Calculated properties

compound  space group  case  theory  remark  result
Cd2Be2S3Se  Amm2  -  r2SCAN  -  mean electronic dielectric constant ε∞ 5.555; isotropically averaged refractive index n(λ → ∞) 2.357
ScInZn2Rh2O8  C2/m, #12  -  PBEsol  doubtful  mean electronic dielectric constant ε∞ 6.202; isotropically averaged refractive index n(λ → ∞) 2.490
SnPbMg2SeTe3  Pm, #6  -  PBEsol  doubtful  mean electronic dielectric constant ε∞ 9.807; isotropically averaged refractive index n(λ → ∞) 3.132
TlPSSe2  Immm, #71  -  PBEsol  doubtful  mean electronic dielectric constant ε∞ 8.929; isotropically averaged refractive index n(λ → ∞) 2.988
Cs2GeF2Cl4  I4/mmm  -  r2SCAN+D3(BJ)  -  mean electronic dielectric constant ε∞ 2.510; isotropically averaged refractive index n(λ → ∞) 1.584; birefringence (ne − no) -0.059
Ba2SbAsO7  Imma  -  EV93  -  mean electronic dielectric constant ε∞ 4.306; isotropically averaged refractive index n(λ → ∞) 2.075
BeMgZn2Te4  P-42m, #111  -  r2SCAN  -  mean electronic dielectric constant ε∞ 6.839; isotropically averaged refractive index n(λ → ∞) 2.615; birefringence (ne − no) -0.002
LaLuNb2S8  I-4, #82  -  r2SCAN  doubtful  mean electronic dielectric constant ε∞ 8.306; isotropically averaged refractive index n(λ → ∞) 2.882
Mg2Sb2O7  C2/m, #12  -  r2SCAN+D3(BJ)-ATM  -  mean electronic dielectric constant ε∞ 3.214; isotropically averaged refractive index n(λ → ∞) 1.793
Na2YBiTe4  P2/m, #10  -  PBEsol  -  mean electronic dielectric constant ε∞ 10.09; isotropically averaged refractive index n(λ → ∞) 3.176
RbClF2  R-3m, #166  -  PBEsol  -  mean electronic dielectric constant ε∞ 2.054; isotropically averaged refractive index n(λ → ∞) 1.433; birefringence (ne − no) 0.233
CaZrGe2O7  C2, #5  -  N12  -  mean electronic dielectric constant ε∞ 3.516; isotropically averaged refractive index n(λ → ∞) 1.875
LaAuOS  Cmme  -  PBEsol  doubtful  mean electronic dielectric constant ε∞ 9.011; isotropically averaged refractive index n(λ → ∞) 3.002
SrAl2Te2Se2  Pnc2, #30  -  r2SCAN  -  mean electronic dielectric constant ε∞ 5.573; isotropically averaged refractive index n(λ → ∞) 2.361
CaPdSb2O6  R3, #146  at the lattice parameters of CaPdBi2O6  PBEsol  doubtful  mean electronic dielectric constant ε∞ 7.556; isotropically averaged refractive index n(λ → ∞) 2.749
In4SiGe3O14  R-3m, #166  -  HLE16  -  mean electronic dielectric constant ε∞ 3.904; isotropically averaged refractive index n(λ → ∞) 1.976; birefringence (ne − no) 0.023
SrCaMgAsP  Cmc2_1, #36  -  r2SCAN  -  mean electronic dielectric constant ε∞ 7.414; isotropically averaged refractive index n(λ → ∞) 2.723
Cd2ICl3  Cm, #8  -  r2SCAN  -  mean electronic dielectric constant ε∞ 3.606; isotropically averaged refractive index n(λ → ∞) 1.899
Li2CdGeBr6  R3, #146  at the lattice parameters of Li2CdSnBr6  LDA  -  mean electronic dielectric constant ε∞ 4.822; isotropically averaged refractive index n(λ → ∞) 2.196; birefringence (ne − no) 0.030
Rb4Li2BiSb  Amm2  -  PBEsol  doubtful  mean electronic dielectric constant ε∞ 7.156; isotropically averaged refractive index n(λ → ∞) 2.675
In2C3N6  R-3c  -  PBEsol  -  mean electronic dielectric constant ε∞ 4.175; isotropically averaged refractive index n(λ → ∞) 2.043; birefringence (ne − no) 0.644
MgHgZnSSe2  Cc, #9  -  PBEsol  doubtful  mean electronic dielectric constant ε∞ 7.279; isotropically averaged refractive index n(λ → ∞) 2.698
MgAg2SiS4  Pmn2_1, #31  -  HLE16  -  mean electronic dielectric constant ε∞ 4.201; isotropically averaged refractive index n(λ → ∞) 2.050
perovskite LaInO3  -  uniaxial [100] strain of -2.25%, laterally clamped  r2SCAN+D4  -  mean electronic dielectric constant ε∞ 4.455; isotropically averaged refractive index n(λ → ∞) 2.111